DFT results

RPA@r²SCAN run on A15 V₃Sn finished: formation energy per atom = -0.18 eV per atom [experiment: formation enthalpy = -66.9 kJ/mol, or -0.173 eV/atom (cubic, 298 K)]
TM run on tetragonal CsRbOsO₄ (space group I4̄), I4̄-type order, 78% pairs of dissimilar atoms finished: formation energy per atom = -1.31 eV per atom
DFT (PBEsol) run on cubic yttrium monobismuthide (YBi) (space group Pm3̄m) finished: formation energy per atom = -0.70 eV per atom [experiment: YBi (NaCl type, Fm-3m): formation enthalpy = -44 kcal/mol]
DFT-LDA run on monoclinic ZrTiSe₂S₂ (space group P2/m) (remark: doubtful: it includes the strain energy of another functional's geometry) finished: formation energy per atom = -1.39 eV per atom
RPA@PBEsol run on hexagonal FeNi₃Si₂ (space group P6̄m2) (remark: doubtful: it includes the strain energy of another functional's geometry) finished: formation energy per atom = -0.29 eV per atom
r2SCAN meta-GGA run on hexagonal YNaO₂ (space group P6₃/mmc) finished: formation energy per atom = -2.89 eV per atom
r2SCAN meta-GGA run on Cs2CaCd2S4 (space group C2/m) finished: formation energy per atom = -1.41 eV per atom
PET-OMat-S (machine-learned potential) run on tetragonal UNi₂Ge₂ (space group I4/mmm) (remark: not the ground state) finished: formation energy per atom = -0.39 eV per atom
r²SCAN+rVV10 run on rhombohedral Fe₃Ni (space group R3̄m) (remark: doubtful: it includes the strain energy of another functional's geometry) finished: formation energy per atom = -0.04 eV per atom
r2SCAN meta-GGA run on Cd4Te2SSe (space group Cm) finished: formation energy per atom = -0.64 eV per atom
MACE-MPA-0 (machine-learned potential) run on monoclinic CrPd₂Cu₆ (space group C2/m) finished: formation energy per atom = -0.01 eV per atom
HSE06 hybrid DFT run on trigonal Zn₃Se₂Te (space group P3m1) finished: formation energy per atom = -0.76 eV per atom
PET-OMAD-S (machine-learned potential) run on tetragonal SrAuAl₂Ge (space group I4mm) finished: formation energy per atom = -0.61 eV per atom
HSE06 hybrid DFT run on LaNiRhSn2 (space group P4/nmm) (remark: doubtful: it includes the strain energy of another functional's geometry) finished: formation energy per atom = -0.82 eV per atom
PET-OMat-S (machine-learned potential) run on monoclinic Ir₂Co₈NiRh (space group C2) finished: formation energy per atom = 0.04 eV per atom
DFT (PBEsol) run on AgCu2AsTe3S (space group Cm) finished: formation energy per atom = -0.03 eV per atom